According to HSE06, C_Si–H complex near the SiO2/4H-SiC(11-20) interface (depth 6.8 Å in 4H-SiC, interface 1) (remark: one site in one model; not checked against measurements) has a H binding energy, interstitial reference 6.8 Å into the 4H-SiC (positive = bound), p-type limit with EF at the 4H-SiC VBM of 1.42 eV, an E_bind(H) w.r.t. H_i 6.8 Å into 4H-SiC, positive if bound, EF = E_midgap of 4H-SiC of 1.52 eV and a ΔEb (positive if bound) with respect to H_i 6.8 Å deep in the 4H-SiC, EF = E_CBM(4H-SiC) of 1.00 eV.